First-principles data

Formula, Space group, Method, Result
YTiN, Cmm2, r²SCAN, heat of formation -1.35 eV atom⁻¹
CuFeRh2O5, P63/mmc, r²SCAN+U, net magnetization 0.00 μB/atom